Task: estimate the HSE06 result for the point defect Ag(Mg) in B1 magnesium monoxide (charge +1, spin 1, about Oh symmetry, nucleus: Mg with 6 O at 2.08 to 2.13 Å, 3.01 Å from the atom with the most spin, mean of 12 alike) (remark: the sign means little, as η is near 1).
Answer: ²⁵Mg quadrupolar coupling constant C_Q -1.41 MHz and η_EFG 0.94